DFT results

1. amorphous SiO2 with 1.4 free OH per nm², ligand transfer O* + Hacnac → O-H* + acnac* (acnac = 4-iminopent-2-en-2-olate), which hands acnac to a top Si atom (originally bonded to 4 O), 1.45 nm² cell: ωB97M-V//r2SCAN+rVV10 (remark: not checked against measurements; a higher saddle may lie on the way; another Si also takes a fifth neighbour, which the equation doesn't show; one patch of a glass that a learned potential made; the barrier may be largely the molecule's release from another site; the site is in a strained three-membered ring; the surface is metastable, as it has a lower form) activation barrier (from the adsorbed state) 2.11 eV, transition-state energy (relative to the separated reactants) -0.23 eV, reverse barrier 0.97 eV